Calculated properties

r2SCAN+rVV10 run on TiAg₄Te₄ in I4̄2m, absolute temperature 300 K finished: lattice thermal conductivity within one 100 nm grain (a) = 0.49 W/(m K), lattice thermal conductivity within one 100 nm grain (b) = 0.49 W/(m K), lattice thermal conductivity within one 100 nm grain (c) = 0.32 W/(m K)